Task: estimate the r2SCAN+rVV10 result for the band of the Hf-O stretch of OH bonded to Hf and Zr (one mode per cell) at the reacting site after the step Hf-O-H* + Zr(NMe2)4 → Hf-O-Zr(NMe2)3* + HNMe2 (earlier: HfCl4 binds at O-H and loses Cl as HCl, then H2O replaces the grafted group's Cl with OH, releasing HCl (three times)) on α-cristobalite SiO2(101) with 4.9 single silanols per nm² (1.6 nm² cell) (remark: not checked against measurements; the product may have lower forms; less sure, as it couples to atoms that were held).
Answer: out-of-plane IR intensity per cell 17 km/mol

Task: estimate the r2SCAN+rVV10 result for the band of the Si-Ge stretch of GeH3 bonded to Si (mixed with the motion of the slab's own bonds; one mode per cell) at the reacting site after the step GeH4(g) → GeH3* + H* (at the two atoms of one dimer (bare Si and bare Sn)) on clean Si(001)-2×1 (2.4 nm² cell) (remark: not checked against measurements; the product may have lower forms; less sure, as it couples to atoms that were held).
Answer: out-of-plane IR intensity per cell 0.4 km/mol

Q: What does r2SCAN+rVV10 give for the band of the rock of CH3 bonded to N (mixed with the N-C stretch of CH2 bonded to C and N; N-C stretch of CH3 bonded to N; the 2nd highest in wavenumber of 3 such; 6 modes per cell) at the reacting site after the step Hf(NEtMe)4 → Hf(NEtMe)3* + NEtMe* on pristine β-Si3N4(0001) (cell covering 1.5 square nanometres) (remark: not checked against measurements; the product may have lower forms)?
A: The out-of-plane IR intensity per cell is 4.2 km/mol.